C3H9Br2N (#14) / r2SCAN+rVV10 / C46: 0.5 GPa